Simulation summary

Task: estimate the HSE06 hybrid DFT result for VTe₂ (vanadium ditelluride) [P6₃mc, #186] (at 1 GPa).
Answer: calculated energy band gap 0.00 eV

Q: What does r2SCAN meta-GGA give for ordered AgCuAl₀.₅In₀.₅GaSe₂Te₂ [C2, #5]?
A: The shortest Ag–neighbor distance in the first coordination shell is 2.637 angstrom and the longest Ag bond length in the first coordination shell is 2.757 angstrom.